orthorhombic HfZrV₆Ge₄ (#38) by HISS (remark: doubtful: the average over energy may be far from the value at the Fermi level itself, and can even change the other way) => density of states within about 0.4 eV of the Fermi level 0.254 states/eV per atom
trigonal TaTiW₂Co₈ (#156) by DFT (PBEsol) => density of states within about 0.4 eV of the Fermi level 1.472 states/eV per atom, shear modulus (Hill average) 120.5 GPa, Young's modulus (Hill average) 316.9 GPa, elastic constant C11 494.2 GPa, elastic constant C12 191.9 GPa, elastic constant C13 174.7 GPa
trigonal ZrW₄Se₁₀ (#164) by r2SCAN+rVV10 => density of states within about 0.4 eV of the Fermi level 0.422 states/eV per atom
cubic ScPd₃ (#221), unit cell dimensions taken from CmPd3 by HSE12s => density of states within about 0.4 eV of the Fermi level 0.332 states/eV per atom
triclinic Y₂Ag₂MgGa₂ (#2), ordered P-1 structure by r2SCAN+D3(BJ)-ATM => density of states within about 0.4 eV of the Fermi level 0.508 states/eV per atom
tetragonal Fe₃N₂ (#139), ↑↓↑↓ spin stacking of (100) planes by PBEsol+SOC => density of states within about 0.4 eV of the Fermi level 1.172 states/eV per atom, largest spin moment on one atom 2.514 μB, largest orbital moment on one atom, in size 0.068 μB
orthorhombic NiCo₃Si₈ (#65) by DFT-LDA => density of states within about 0.4 eV of the Fermi level 0.286 states/eV per atom
hexagonal Sc₃P₂Bi (#194), -3% strain applied along the [0001] axis by r2SCAN meta-GGA (remark: doubtful: the average over energy may be far from the value at the Fermi level itself, and can even change the other way) => density of states within about 0.4 eV of the Fermi level 0.340 states/eV per atom